DFT results

At the DFT-r2SCAN level, the hexagonal Al3ScC3 (10-12) surface in P6_3/mmc (outermost layer half a plane of C, subsurface Al, from the bulk band edges) shows an electron affinity of 4.02 eV. According to DFT-r2SCAN, the cubic Laves phase Co2Sc (111) surface (outermost layer half a plane of Co, subsurface Sc) has a moment within spheres of topmost atoms (Co) of 1.94 μB and a moment within spheres of topmost atoms (Sc) of 0.45 μB. At the r2SCAN with HSE06 band edges level, a tellurium monovacancy in rhombohedral In6TeO12 in R-3 (remark: further charges may be stable) shows a transition level above valence band (+4/+3) of 1.04 eV, a transition level below conduction band (+4/+3) of 1.83 eV, a transition level above valence band (+3/-1) of 1.85 eV, a transition level below conduction band (+3/-1) of 1.02 eV, a transition level above valence band (-1/-2) of 2.54 eV and a transition level below conduction band (-1/-2) of 0.33 eV. According to DFT-HSE06, aluminum on the silicon site complexed with aluminum on the silicon site in sinoite (Si2N2O) (remark: shallow levels aren't counted) has a highest stable charge of 1 e and a lowest stable charge of -2 e.